A (01-12) slab of PbGd12In3O24 [No. 148] was studied in r2SCAN, where its surface energy per unit area equals 1.3 J m-2.
The (130) surface of NaLiHgZnGa2S6 [C2] was studied in r2SCAN, where its surface energy per unit area equals 0.4 J m-2.
Within r2SCAN, the (210) surface of Ta3Ni2Si [Fd-3m] (no spin) is found to have a surface energy per unit area of 2.9 J m-2.
A (11-26) slab of WSi2N4 [No. 187] was studied in r2SCAN, where its surface energy per unit area equals 3.0 J m-2.
Within r2SCAN, a (130) slab of Ta2WC3 [No. 71] is found to have a surface energy per unit area of 1.5 J m-2.
A (110) slab of ScTi8N9 [No. 139] was studied in r2SCAN, where its surface energy per unit area equals 1.4 J m-2.
The (12-1) surface of Ca3ScAlSiS8 [P21/m] was studied in r2SCAN, where its surface energy per unit area equals 0.7 J m-2.
Within r2SCAN, a (221) slab of BeSiAsP [No. 9] is found to have a surface energy per unit area of 1.1 J m-2.